rhombohedral Ca3LaNi8 (R3m, no. 160) by r2SCAN => Ni–Ni nearest-neighbor distance 2.51 angstrom, Ca–Ni nearest-neighbor distance 2.90 angstrom, La–Ni nearest-neighbor distance 2.97 angstrom
cubic GaIrNb6 (Pm-3, no. 200) by r2SCAN => Nb–Nb nearest-neighbor distance 2.53 angstrom, Nb–Ir nearest-neighbor distance 2.87 angstrom, Nb–Ga nearest-neighbor distance 2.89 angstrom
monoclinic BaGe3K4O9 (C2, no. 5) by r2SCAN => Ge–O nearest-neighbor distance 1.71 angstrom, Ba–O nearest-neighbor distance 2.50 angstrom, K–O nearest-neighbor distance 2.60 angstrom
tetragonal MgPt5Sn (P4/mmm, no. 123) by r2SCAN => Pt–Sn nearest-neighbor distance 2.72 angstrom, Mg–Pt nearest-neighbor distance 2.77 angstrom